Computed values

Tc on In's site in zinc-blende InP (F-43m) (in its lowest form at each charge) was studied in HSE, where its isotropic elastic dipole in charge state +2 with the Fermi level at the VBM (positive for lattice expansion) equals -3.3 eV.
An O atom (bonded to 1 In, 1 Ga and 1 Zn; 3.32 Å from the defect) at an O vacancy holding one H (charge -1; as H on metal; the missing O was bonded to 1 In and 2 Ga; nearest metals In at 1.8 Å, Ga at 1.8 Å, Ga at 2.4 Å, Ga at 3.2 Å and Ga at 3.3 Å) in amorphous indium gallium zinc oxide with an atomic ratio of In:Ga:Zn = 1:4:1 was studied in r²SCAN (remark: such values missed their lab check; a learned potential made the glass; metals trap two of the electrons, and in HSE06 such forms are almost never as stable as charge +1), where its ¹⁷O quadrupolar coupling constant C_Q equals 5.14 MHz and its EFG tensor asymmetry equals 0.15.
Ag on As's site in monoclinic As2Se3 (P21/c) (on the 4e site with 3 Se neighbours at a mean 2.42 Å) was studied in DD-RSH-CAM (remark: a further charge may be stable), where its most positive stable charge state equals 2 e and its lower end of the stable charge-state range equals -2 e.
SiHCl3* → SiHCl2* + Cl* on the Si-terminated tetragonal MoSi2(112) surface with 8.1 CO/nm² preadsorbed (1.24 nm² surface supercell) was studied in r2SCAN+rVV10//rev-vdW-DF2 (remark: the same calculation in rev-vdW-DF2 missed its lab check on clean surfaces' barriers; the layer has a lower arrangement that the search missed; the barrier may be too high, as the path starts above the reactants' lowest state; the surface itself rearranges; counts from the reactant's rearranged layer; the top may be too high, as its layer is in a higher form than the reactant's; may include a further rebuilding of the surface; a lower path, on which other bonds change too, may exist), where its energy of the activated complex relative to the reactant in the gas phase equals 1.59 eV.
A surface Ir atom (bonded to 9 Ir, and to O of the adsorbate; 0.1 Å above the adsorbate-free surface's top heavy atom; one of 4 alike) beside the adsorbed product of the step MoO2Cl2 → MoOCl2* + O* on clean Ir(111) (areal coverage of 0.98 per square nanometer) was studied in r2SCAN+rVV10 (remark: the product may have lower forms), where its min. Ir-Ir bond distance equals 2.66 Å, its length of the longest iridium–iridium bond equals 2.84 Å and its bond length between surface Ir and adsorbate O equals 2.14 Å.
Within transition-state theory on r2SCAN+rVV10, a single Re adatom on W(100) (remark: this method missed its lab check on barriers; the slab's magnetism may be an artefact) is found to have a k_hop per path along the easiest direction (T = 25 °C) of 1.1e-28 s⁻¹, a k_hop per path along the easiest direction (T = 100 °C) of 1.5e-20 s⁻¹, a k_hop per path along the easiest direction (T = 250 °C) of 2.7e-11 s⁻¹ and a k_hop per path along the easiest direction (T = 400 °C) of 3.7e-06 s⁻¹.
the reaction Al(CH3CH(CH2)CH3)3F* + ZrF3* → Al(CH3CH(CH2)CH3)2F* + Zr(CH3CH(CH2)CH3)F3* on Al-terminated D023-ZrAl3(110) was studied in harmonic transition-state theory on optB88-vdW//rev-vdW-DF2 (remark: the same calculation in rev-vdW-DF2 missed its lab check on barriers; the barrier may be too low, as DFT didn't follow the whole path), where its lg(kf/s⁻¹) at 200 °C, site-normalised, unit coverages equals 8.2, its lg(kf/s⁻¹) at 300 °C, site-normalised, unit coverages equals 8.7, its lg(kf/s⁻¹) at 400 °C, site-normalised, unit coverages equals 9.0 and its log10 kb (s⁻¹ per site, unit coverages) at 300 °C equals 4.2.
Within LAK on r2SCAN geometries, a Ga atom (bonded to 4 O; 3.88 Å from the defect) at an O vacancy (charge +2; the missing O was bonded to 2 Ga and 1 Zn; nearest metals Ga at 2.0 Å, Ga at 2.1 Å, Zn at 2.5 Å, Ga at 3.6 Å and Zn at 3.7 Å) in Ga-Zn-O in the amorphous phase (Ga:Zn at. ratio 5:1) (remark: such values missed their lab check; a learned potential made the glass) is found to have a NQCC C_Q for Ga-71 of -20.8 MHz.
Within HSE, In on Hf's site near the interface of amorphous HfO2 on amorphous InGaZnO4 (0.4 Å into the amorphous HfO2 from interface 1, at a site bonded to 6 O) (remark: one site in one model; a metastable level; not converged with the cell's size; this method missed its lab check) is found to have a trap energy ET − EV for the 0/-1 transition, with respect to the a-InGaZnO4 valence band of 1.15 eV, a CTL (0/-1) depth below the a-InGaZnO4 CBM of 1.48 eV, a trap energy ET − EV for the 0/-1 transition, with respect to the a-HfO2 valence band of 0.87 eV and a CTL (0/-1) depth below the a-HfO2 CBM of 4.68 eV.
A struck Si lattice atom in SiO2 (silica) (α-quartz type, PKA coordinated by 4 O, 180-atom supercell, 0 K, recoil direction [-0.41 0.18 0.24 -1], 51° from the direction to a bonded neighbor, impact parameter 1.2 Å with the O atom 1.1 Å ahead, PKA energy 32.6 eV, single trajectory) was studied in r2SCAN molecular dynamics, where its t(E_pot,max) equals 45.0 fs, its distance between the recoiling atom and its original site at the time of maximum PE equals 3.47 Å, its minimum O–O distance reached in the cell equals 2.13 Å, its O–Si distance of closest approach in the simulation cell equals 1.34 Å and its minimum Si–Si distance reached in the cell equals 2.32 Å.
An added F atom (bonded to 1 Si at 1.60 Å; 0.4 Å into the amorphous SiO2 from the Si0.75Ge0.25/SiO2 interface at the channel's upper face) at a Si dangling bond (backed by one Ge, one O and one Si) with added F (charge 0; 0.2 Å into the Si0.75Ge0.25 from the Si0.75Ge0.25/SiO2 interface at the channel's upper face) in a stack of HfO2/SiO2 gate stack on Si0.75Ge0.25(001) biaxially strained to Si was studied in HSE (remark: one small model of the interface; the alloy is an ordered stand-in), where its IAO partial charge on F in the ground state equals -0.54 e.
A Si atom (in SiH3; bonded to 3 H, and to O of the surface) of reacted Si2H6 (split into SiH3 (on Si) and H4OSi (with OH from the slab, with no bond to the surface)) on Si0.5Ge0.5(100) slab with one Si-bound OH and one Ge-bound H per dimer, alternating between the two sides of the row (areal coverage of 0.82 per square nanometer) was studied in HSE06 ΔSCF on r2SCAN+rVV10 geometries (remark: its lab check passed, but had no case like this; one random arrangement of the alloy; other products may be lower), where its Si 2p3/2 BE (vs. E_vac of the adsorbate-free surface, one-point calibration to experiment) equals 106.57 eV and its Si 2p3/2 binding energy shift relative to the substrate peak equals 2.84 eV.
A surface Pt atom (bonded to 9 Pt, and to C of the adsorbate; 0.2 Å above the adsorbate-free surface's top heavy atom; one of 2 alike) beside reacted AlMe3 (split into CH3Al (on Pt) and 2 × CH3 (on Pt)) on clean Pt(111) (areal coverage of 0.94 per square nanometer) was studied in r2SCAN on r2SCAN+rVV10 geometries (remark: other products may be lower), where its net Bader charge of the platinum atom in the ground state equals 0.07 e and its final-state Bader charge of Pt, including the core-hole charge equals 0.09 e.
Within r²SCAN, Sr on Zr's site next to a vacancy of O in monoclinic ZrO2 (P21/c) (charge 0, on the O site with 3 Zr at 2.05 to 2.16 Å, atom: Sr with 7 O at 2.28 to 3.07 Å, part of the defect) is found to have a net Bader charge on Sr in the ground state of 1.59 e.
Within r²SCAN, an O atom (bonded to 4 In; 1.81 Å from the defect) at an O vacancy with one H 3.7 Å away (charge -1; as H on metal; the missing O was bonded to 4 In; the metals nearest to the vacant site are Ga at 1.7 Å, In at 1.7 Å, In at 1.8 Å, In at 3.2 Å and Zn at 3.6 Å) in amorphous In-Ga-Zn oxide (In:Ga:Zn = 4:1:1) (remark: not checked against measurements; a learned potential made the glass; it may ionize in a larger cell; metals trap two of the electrons, and in HSE06 such forms are almost never as stable as charge +1; without the cell's charged background, about 0.2 eV higher per unit of positive charge; with the core hole its sign may differ) is found to have an O 1s XPS binding energy shift (initial-state approximation) referenced to the mean of all O sites in the defect-free film of -0.28 eV and an initial-state O 1s core-level binding energy shift relative to the same atom in the defect-free structure of 0.07 eV.
the gas-phase ion-pair formation e⁻ + GaMe3(thf) → GaMe3⁻ + THF⁺ + e⁻ (thf: tetrahydrofuran) was studied in B2GP-PLYP-D3(BJ)//ωB97X-D3(BJ) (remark: not checked against measurements), where its thermochemical threshold at 0 K equals 10.19 eV.
the 2nd TS of Si-N scission in SiCN wet etching (etchant H3PO4, water solvent, cluster model SiF3-NHSi(CH3)3) (3 further explicit waters, etchant at 1 mol/L, associative path; at this point: H transfer) was studied in ωB97M-V/SMD//B3LYP-D4, where its Wiberg bond index of the Si–N bond to the leaving group equals 0.68, its intrinsic atomic orbital partial charge on the central silicon atom equals 1.97 e and its intrinsic atomic orbital (IAO) charge of the departing nitrogen equals -1.09 e.
A Ga atom (bonded to 6 O; 3.79 Å from the defect) at interstitial H (charge +1; as a hydroxyl; nearest metals In at 2.6 Å, In at 2.6 Å, In at 2.6 Å, Zn at 2.7 Å and Zn at 3.0 Å) in InGaZnO4 (amorphous, quench rate = 3 K/ps) was studied in LAK on r2SCAN geometries (remark: such values missed their lab check; a learned potential made the glass), where its NQCC C_Q for Ga-71 equals 15.4 MHz.
A complex of Zn at a substitutional site and an interstitial Co atom in Si (silicon) (spin-polarized, total moment 1 μB at charge state 0 and 2 μB at charge state -1) was studied in r²SCAN (remark: the spin is unsure; such energies were too low in their lab check), where its vertical emission energy for radiative electron capture at charge state 0 equals 0.47 eV, its vertical absorption energy for exciting an electron from the defect at charge -1 to the conduction band equals 0.58 eV, its vertical emission energy for radiative hole capture at charge state -1 equals 0.20 eV and its vertical optical ionization energy, hole to the valence band, initial charge state 0 equals 0.30 eV.
Within harmonic transition-state theory on rev-vdW-DF2, the reaction Cu(P(CH3)3)(Cp)* → Cu(Cp)* + P(CH3)3* on Al-terminated θ-CuAl2(001) precovered with 15.9 Al per nm² (1.83 nm² surface supercell) (remark: this method missed its lab check on clean surfaces' barriers; an adsorbed state may be short-lived; may be too fast, as any rise to the separated fragments isn't counted) is found to have a log10 k_fwd (s⁻¹) at 200 °C of 8.2, a log10 k_fwd (s⁻¹) at 300 °C of 9.0 and a log10 k_fwd (s⁻¹) at 400 °C of 9.6.
Within rev-vdW-DF2, the splitting of AlH2(CH3)* into AlH2* and CH3* on the Ni2Al3(10-11) surface with aluminum as the outermost layer (remark: this method puts whole depositions too far uphill) is found to have a reaction energy with each species adsorbed separately of -0.01 eV.
The ligand transfer O* + COF2 → O-COF* + F*, which hands F to a top Sn atom (originally bonded to 5 O) on bare rutile SnO2(110) (1.29 nm² cell) was studied in RPBE//r2SCAN+rVV10 (remark: not checked against measurements; a barrierless path may exist; a higher saddle may lie on the way; sensitive to the slab's thickness; the saddle covers only a later part of the step), where its barrier height measured from the adsorbed state equals 0.80 eV and its TS energy relative to separated reactants equals 0.37 eV.
The ligand transfer F* + SiCl4 → Cl* + SiFCl3, which hands Cl to a top In atom (originally bonded to 6 F) on InF3(01-12) slab (surface unit cell of 1.17 nm²) was studied in RPBE//r2SCAN+rVV10 (remark: not checked against measurements), where its energy of the most strongly bound state found relative to the separated reactants equals -0.43 eV and its E(separated products) − E(most strongly bound state found) equals -0.24 eV.
Within r²SCAN, an In atom (bonded to 5 O and 1 H; to 5 O without the defect; 2.12 Å from the defect) at an O vacancy holding one H (charge +1; as H on metal; the missing O was bonded to 3 In and 1 Zn; nearest metals In at 2.3 Å, In at 2.4 Å, In at 2.4 Å, Zn at 2.7 Å and In at 2.9 Å) in In-Zn-O in the amorphous phase (In:Zn at. ratio 2:1) (remark: not checked against measurements; a learned potential made the glass; the structure isn't a minimum in HSE06; includes a lasting rearrangement of the glass; without the cell's charged background, about 0.2 eV higher per unit of positive charge; with the core hole its sign may differ) is found to have an In 1s XPS binding energy shift (initial-state approximation) referenced to the mean of all In sites in the defect-free film of 0.01 eV and an initial-state In 1s core-level binding energy shift relative to the same atom in the defect-free structure of -0.24 eV.
Within r²SCAN, rutile GeO2 (P42/mnm) with Cl on 2.08% of the O sites (1.5×10²¹ cm⁻³) (periodic array of neutral dopants, at the undoped r2SCAN lattice, no spin-orbit coupling) (remark: not checked against measurements) is found to have an EV(doped) − EV(undoped) with the host cores aligned of -0.021 eV, a VBM spectral weight of 96 %, a Cl contribution to the valence band maximum of 1.9 %, a dopant-induced CB edge shift (host-core reference) of -0.030 eV, a spectral weight PKm(k) of the conduction band edge state of 98 % and a Cl character at the bottom of the conduction band of 1.3 %.
Within LAK on r2SCAN geometries, a Ga atom (bonded to 5 O at 1.84 to 2.34 Å) in Ga-Zn-O in the amorphous phase (Ga:Zn at. ratio 2:1) (no defects, quench #5) (remark: such values missed their lab check; a learned potential made the glass) is found to have a NQCC C_Q for Ga-71 of 26.3 MHz.
Within r2SCAN+rVV10, polar orthorhombic (Pca21) ZrO2 with Sr on 6.25% of the cation sites and compensating vacancies on 3.12% of the O sites ((001) thin film, 0% epitaxial strain, one Zr30Sr2O62 SQS supercell, lowest unconstrained path found for ferroelectric switching of 32 f.u.) (remark: not checked against measurements) is found to have a ferroelectric switching barrier of 23.8 meV per formula unit.
An O atom (bonded to 2 In and 2 Ga; 3.87 Å from the defect) at an O vacancy holding one H (charge -1; as H on metal; the missing O was bonded to 3 In and 1 Ga; nearest metals Ga at 1.5 Å, In at 2.4 Å, In at 2.4 Å, In at 2.5 Å and Ga at 3.6 Å) in In-Ga-O in the amorphous phase (In:Ga at. ratio 1:1) was studied in r²SCAN (remark: not checked against measurements; a learned potential made the glass; it may ionize in a larger cell; metals trap two of the electrons, and in HSE06 such forms are almost never as stable as charge +1; without the cell's charged background, about 0.2 eV higher per unit of positive charge; with the core hole its sign may differ), where its O 1s XPS binding energy shift (initial-state approximation) referenced to the mean of all O sites in the defect-free film equals 0.25 eV and its initial-state O 1s core-level binding energy shift relative to the same atom in the defect-free structure equals -0.31 eV.
the surface reaction HCOOH(ads) → HCO(ads) + OH(ads) on PF3-covered Rh(111) (3.0 PF3 per nm²) (1.01 nm² surface supercell) was studied in RPBE//rev-vdW-DF2 (remark: the barrier may be too high, as the path starts above the reactants' lowest state; any barrier to entering the layer is left out), where its energy of the activated complex relative to the reactant in the gas phase equals 0.90 eV.
(Ca, Hf)-codoped w-AlN with Ca on 8.33% and Hf on 8.33% of cation sites ((0001) film, -1% biaxial strain, Al40Ca4Hf4N48 SQS cell, homogeneous polarization switching via the h-BN-like structure) was studied in r2SCAN+rVV10 (remark: this method missed its lab check; real films switch at far lower fields), where its forward intrinsic coercive field (maximum-slope estimate from the switching path) equals 35.7 MV/cm and its intrinsic switching field from the maximum slope of the energy path, backward equals 34.3 MV/cm.
An In atom (neighbours O at 2.03, 2.04, 2.11, 2.16 and 2.19 Å; nearest metal In at 3.13 Å) in In-Ga-O in the amorphous phase (In:Ga at. ratio 2:1) (no defects, quench #4) was studied in r2SCAN ΔSCF (remark: not checked against measurements; a learned potential made the glass), where its In 3d core-level binding energy shift relative to the In average in the defect-free film equals -0.43 eV.
A complex of a N dopant on an O site and a Si dopant on a La site in hexagonal lanthanum oxide (P-3m1, No. 164) (charge +2, at a 4-fold site of O, C1 symmetry, local vibrational mode: the 2nd highest of 5, shared by the defect's N and Si) was studied in r²SCAN, where its mode kinetic energy fraction on the defect N equals 0.44, its mode kinetic energy fraction on the defect Si equals 0.29, its normalized kinetic energy distribution (KED) weight in the mode for a neighboring O atom 1.66 Å away from the defect's Si equals 0.11, its normalized kinetic energy distribution (KED) weight in the mode for a neighboring O atom 1.53 Å away from the defect's N equals 0.09, its normalized kinetic energy distribution (KED) weight in the mode for a neighboring O atom 1.65 Å away from the defect's Si equals 0.04 and its normalized kinetic energy distribution (KED) weight in the mode for a neighboring O atom 1.68 Å away from the defect's Si equals 0.02.